{"compound": "ordered Ga₀.₈₇₅Al₀.₁₂₅As", "space_group": "F4̄3m, #216", "system": "Al-site Y (Y_{Al}), alloy with ordered site occupancies", "method": "DFT-HSE06", "distance between Y and its nearest neighbor As in the 0 charge state [Å]": 2.70, "displacement of Y from the lattice site in charge state 0 [Å]": 0.14}